Task: estimate the r2SCAN+rVV10 result for the band of the O-C stretch of CH3 bonded to O (mixed with the bend of OH bonded to Hf and Si; the lower in wavenumber of 2 such; one mode per cell) at the reacting site after the step O-Hf(OMe)3* + H2S → O-Hf(OMe)2(SH)* + MeOH (earlier: Hf(OMe)4 monomer binds at O-H and loses OMe as MeOH) on OH-terminated α-cristobalite SiO2(101) with 4.9 single Si-OH groups per nm² (cell covering 1.6 square nanometres) (remark: not checked against measurements; the product may have lower forms).
Answer: per-cell infrared absorption intensity for light polarized normal to the surface 0.0 km/mol